Computed values

With DFT (r2SCAN), we obtain for the YAuO (100) surface [P4/nmm, #129] (5.7 Å film) an average nearest-neighbor distance of 2.402 Å, a slab thickness d between the centres of the outermost atoms of 3.905 Å and a shortest interatomic contact of 2.155 Å.